We ran r²SCAN+rVV10 on OH adsorbed on the Mo(110)(2×1)-O surface with O in threefold hollows at 1/2 ML (adsorbed without dissociation, 0.89/nm²) and found that its deformation energy of the surface is 0.16 eV, its deformation energy of the adsorbate is 0.01 eV, its interaction energy of the deformed adsorbate and surface is -4.45 eV, its nonlocal dispersion term of the adsorption energy is -0.16 eV, its zero-point energy change on adsorption is 0.14 eV and its highest harmonic wavenumber of the adsorbate is 3707 cm-1.